Calculated properties

m-hafnia, lithium-vacancy pair (Liᵢ–V_Hf) by r2SCAN (remark: the atom fills the vacancy) -> (1−/3−) defect level above the top of the valence band 0.85 eV